monoclinic HfO2 (P21/c), Nb on Hf's site next to interstitial F, charge -1, spin 1/2, about C1 symmetry, nucleus: F with 2 Hf at 2.14 to 2.25 Å, 4 O at 2.26 to 2.46 Å and 1 Nb at 2.50 Å, part of the defect, 2.5 Å from the atom with the most spin / PBEsol on HSE06 geometries / spin density integrated over the atom's Voronoi cell 0.013 electrons